compound & symmetry & functional & result \\
\hline
tetragonal YTa$_{4}$C$_{4}$ & No. 87 & r2SCAN & unscreened Drude plasma frequency ħω_p 4.25 eV; lowest of the three principal unscreened plasma energies 3.33 eV; ħω of the lowest plasmon 20.38 eV; solar absorptivity of the opaque material 43 %; daylight transmission at 10 nm thickness 24 %; width of the hyperbolic region 0.00 eV \\
Y3Cu2Ga & P4/mmm & r2SCAN & unscreened Drude plasma frequency ħω_p 3.77 eV; lowest of the three principal unscreened plasma energies 3.37 eV; ħω of the lowest plasmon 12.71 eV; Q$_{LSP}$ (−ε′/ε″) at 633 nm 0.08; solar absorptivity of the opaque material 45 %; daylight transmission at 10 nm thickness 31 % \\
La4Ag & I4/mmm & r2SCAN & unscreened Drude plasma frequency ħω_p 3.27 eV; lowest of the three principal unscreened plasma energies 1.87 eV; ħω of the lowest plasmon 9.39 eV; Q$_{LSP}$ (−ε′/ε″) at 633 nm 0.29; solar absorptivity of the opaque material 37 %; daylight transmission at 10 nm thickness 23 % \\
tetragonal La$_{2}$Ir$_{4}$InGe$_{3}$ & No. 115 & r2SCAN & unscreened Drude plasma frequency ħω_p 3.82 eV; lowest of the three principal unscreened plasma energies 2.97 eV; ħω of the lowest plasmon 14.25 eV; solar absorptivity of the opaque material 46 %; daylight transmission at 10 nm thickness 26 %; width of the hyperbolic region 0.00 eV \\
PrSi & Pnma & r2SCAN & unscreened Drude plasma frequency ħω_p 3.19 eV; lowest of the three principal unscreened plasma energies 2.47 eV; ħω of the lowest plasmon 13.78 eV; solar absorptivity of the opaque material 53 %; daylight transmission at 10 nm thickness 27 %; width of the hyperbolic region 0.00 eV \\
trigonal Mg$_{3}$Pt$_{2}$Zn$_{4}$ & No. 164 & r2SCAN & unscreened Drude plasma frequency ħω_p 6.88 eV; lowest of the three principal unscreened plasma energies 5.86 eV; ħω of the lowest plasmon 13.82 eV; Q$_{LSP}$ (−ε′/ε″) at 633 nm 1.9; solar absorptivity of the opaque material 27 %; daylight transmission at 10 nm thickness 53 % \\
hexagonal RhNb$_{4}$S$_{8}$ & No. 194 & r2SCAN & unscreened Drude plasma frequency ħω_p 1.74 eV; lowest of the three principal unscreened plasma energies 1.58 eV; ħω of the lowest plasmon 21.55 eV; solar absorptivity of the opaque material 61 %; daylight transmission at 10 nm thickness 43 %; width of the hyperbolic region 0.00 eV \\
cubic MgCo$_{4}$In & No. 216 & r2SCAN & unscreened Drude plasma frequency ħω_p 6.24 eV; ħω of the lowest plasmon 14.02 eV; Q$_{LSP}$ (−ε′/ε″) at 633 nm 0.88; solar absorptivity of the opaque material 30 %; daylight transmission at 10 nm thickness 29 %; interband ε$_{2}$ averaged over 800–2500 nm 29 \\